Simulation summary

Formula, Symmetry, Functional, Remark, Enthalpy of mixing ΔH_mix from the P63/mmc end members LuOs₂ and ScOs₂ [meV/atom]
LuScOs₄, P6₃mc, WC, doubtful: it includes the strain energy of another functional's geometry, 2.188